First-principles data

Compound & Symmetry & Theory & Remark & Result \\
\hline
Y$_4$Ge$_2$N & I4/mmm, no. 139 & r²SCAN & - & Y 4d orbital occupancy per atom 1.8; E$_F$-referenced center of mass of the occupied Y 4d partial DOS -2.82 eV; Ge 4s orbital occupancy per atom 1.4; E$_F$-referenced center of mass of the occupied Ge 4s partial DOS -8.63 eV; Ge 4p orbital occupancy per atom 3.3; E$_F$-referenced center of mass of the occupied Ge 4p partial DOS -2.37 eV \\
Cr3PdB3 & Cmcm & r²SCAN & - & Cr-3d N(E$_F$) per eV per Cr atom 0.58; Pd-4d N(E$_F$) per eV per Pd atom 0.12; B-2p N(E$_F$) per eV per B atom 0.14 \\
C$_6$H$_6$N$_2$O & P2$_1$/c, no. 14 & r2SCAN+rVV10 shifted to the HSE06 gap & - & direct absorption edge (α = 1 μm⁻¹) 4.92 eV; theoretical blueshift of the absorption onset from the bandgap 0.20 eV; direct absorption edge (α = 10 μm⁻¹) 5.09 eV; coefficient of direct absorption for 589 nm light 0.00 per μm; ideal solar cell efficiency for a 0.5 μm thick absorber with direct absorption only 0.0 % \\
RhTc2O8 & C2/m & r2SCAN+rVV10 shifted to the HSE06 gap & - & refractive index at 589 nm in a direction 34° from the a axis 2.78; refractive index (589 nm, 34° from c) 3.28; refractive index n at 22° from [010] (λ = 589 nm) 4.16 \\
LaRu$_2$SbN & Cmcm, no. 63 & r²SCAN & - & La-5d N(E$_F$) per eV per La atom 0.24; La-4f N(E$_F$) per eV per La atom 0.080; Ru-4d N(E$_F$) per eV per Ru atom 0.50; Sb-5s N(E$_F$) per eV per Sb atom 0.018; Sb-5p N(E$_F$) per eV per Sb atom 0.12; N-2p N(E$_F$) per eV per N atom 0.14 \\
BaPdAuGe2 & P4/nmm & r²SCAN & - & intensity reflection coefficient at 450 nm 45 %; intensity reflection coefficient at 550 nm 59 %; intensity reflection coefficient at 633 nm 62 %; intensity reflection coefficient at 650 nm 61 % \\
Mn5Ga & Cmmm & r²SCAN & metallic, and in good metals electrons carry most of the heat & B/G 1.52; P-wave velocity V$_P$ 4.89 km/s; transverse elastic wave velocity v$_t$ 2.89 km/s; average sound velocity 3.21 km/s; Debye temperature (Θ$_D$) 390 K; minimum lattice thermal conductivity κ$_{min}$ 0.99 W/m·K \\
Rb$_2$Ge$_3$P$_3$ & C2/m, no. 12 & r2SCAN+rVV10 & - & Rb 4p orbital occupancy per atom 6.0; barycentre of the filled part of the Rb 4p band referenced to the valence band edge E$_v$ -11.75 eV; Ge 4s orbital occupancy per atom 1.4; barycentre of the filled part of the Ge 4s band referenced to the valence band edge E$_v$ -8.46 eV; Ge 4p orbital occupancy per atom 2.6; P 3p orbital occupancy per atom 3.8 \\
MnCr3(PO4)6 & P1 & r2SCAN+U & - & electron effective mass at 12° from [1$\bar{1}$$\bar{1}$] 3.1 mₑ; electron effective mass at 7° from [01$\bar{1}$] 8.0 mₑ; electron effective mass at 11° from [111] 8.7 mₑ \\
Ca4AuBiO & I4mm & r2SCAN+rVV10 & - & abs. cross section per particle volume (small sphere in water, 400–700 nm) 12 μm²/μm³; abs. cross section per particle volume (small sphere in water, 700–1350 nm) 15 μm²/μm³ \\
black dioptase (CuSiO$_3$) & R$\bar{3}$, no. 148 & r²SCAN & - & basal-plane hole effective mass 15 mₑ; c-axis hole mass m$_h$,c 9.3 mₑ \\
Cs$_2$Zn$_3$NpF$_{12}$ & R$\bar{3}$m, no. 166 & HSE06 & - & theoretical bandgap energy 4.10 eV \\
Na$_2$TaCl$_6$ & P2$_1$/c, no. 14 & r2SCAN+rVV10 & - & Ta 5d orbital occupancy per atom 3.4; Cl 3p orbital occupancy per atom 5.5; barycentre of the filled part of the Cl 3p band referenced to the valence band edge E$_v$ -4.51 eV \\
C12H14N2NiO4 & C2/c & r2SCAN+rVV10 & - & N 2p orbital occupancy per atom 3.8; barycentre of the filled part of the N 2p band referenced to the valence band edge E$_v$ -5.52 eV; H 1s orbital occupancy per atom 0.7; barycentre of the filled part of the H 1s band referenced to the valence band edge E$_v$ -6.02 eV; Ni 3d orbital occupancy per atom 8.3; barycentre of the filled part of the Ni 3d band referenced to the valence band edge E$_v$ -1.34 eV \\
CaYPt & C2/m & r²SCAN & - & Y 4d orbital occupancy per atom 2.1; E$_F$-referenced center of mass of the occupied Y 4d partial DOS -2.15 eV; Pt 5d orbital occupancy per atom 9.2; E$_F$-referenced center of mass of the occupied Pt 5d partial DOS -3.54 eV \\
Ca$_2$DyUO$_6$ & R3, no. 146 & r2SCAN+U shifted to the HSE06 gap & 4f levels left out & direct absorption edge (α = 1 μm⁻¹) 4.28 eV; theoretical blueshift of the absorption onset from the bandgap 0.23 eV; direct absorption edge (α = 10 μm⁻¹) 5.70 eV; coefficient of direct absorption for 589 nm light 0.00 per μm; ideal solar cell efficiency for a 0.5 μm thick absorber with direct absorption only 0.0 % \\
C$_8$H$_{10}$N$_2$ & P2$_1$/c, no. 14 & r2SCAN+rVV10 & - & ΔE$_f$ -0.04 eV atom⁻¹ \\
Sr$_6$PbO$_8$ & Fm$\bar{3}$m, no. 225 & HSE06 & - & theoretical bandgap energy 2.95 eV \\
Ta$_4$GaC$_2$As & P$\bar{6}$m2, no. 187 & r²SCAN & - & ⟨V$_{Bader}$⟩(Ta) 13.1 Å^3; ⟨V$_{Bader}$⟩(Ga) 19.3 Å^3; ⟨V$_{Bader}$⟩(C) 11.5 Å^3; ⟨V$_{Bader}$⟩(As) 19.2 Å^3 \\
CsK$_3$Zn$_4$Cl$_{12}$ & R32, no. 155 & r2SCAN+rVV10 & - & electric field gradient V$_{zz}$ at Cs 2.55 ×10²¹ V/m²; cesium electric field gradient (EFG) asymmetry parameter 0.00; magnitude of the Cs quadrupole coupling constant 0.211 MHz; highest ν$_{NQR}$(Cs) 0.045 MHz; electric field gradient V$_{zz}$ at K 0.132 ×10²¹ V/m²; potassium electric field gradient (EFG) asymmetry parameter 0.99 \\
InTa(PO$_4$)$_2$ & C2/m, no. 12 & r2SCAN + SOC & - & VB spin splitting 0.00 meV; coefficient α of the SOC-induced valence-band spin splitting 0.00 eV Å; spin-splitting energy ΔE (CB) 0.00 meV; conduction-band spin-splitting coefficient α 0.00 eV Å \\
LaTb$_3$Cr$_4$O$_{12}$ & Pm, no. 6 & r2SCAN+U & - & total magnetization excluding 4f moments 0.00 μB per formula unit \\
Ba$_3$SnO & Imma, no. 74 & r2SCAN+rVV10 & - & theoretical band gap in the presence of spin-orbit coupling 0.00 eV \\
Na$_3$NiMn$_3$S$_8$ & R$\bar{3}$m, no. 166 & HSE06 & - & theoretical bandgap energy 0.00 eV \\